bilayer of a-Al2O3 on top of a-InGaZn4O7, Zn atom (bonded to 3 O at 1.95 to 2.15 Å and 1 C at 2.13 Å; bonded to the added C; 2.0 Å into the amorphous InGaZn4O7 from the interface) at C on O's site with added H (charge 0; spin moment 1 μB; 1.4 Å into the amorphous InGaZn4O7 from the interface) in a stack by PBEsol ΔSCF on HSE06 geometries (remark: atoms' shifts narrowly missed their lab check; one small model of the interface; includes a wider rearrangement of the stack; atoms move off their sites) => initial-state component of the Zn 2p CLS vs. the same atom in the defect-free cell 0.73 eV, final-state (screening) contribution to the Zn 2p binding energy shift relative to the same atom in the defect-free structure -0.63 eV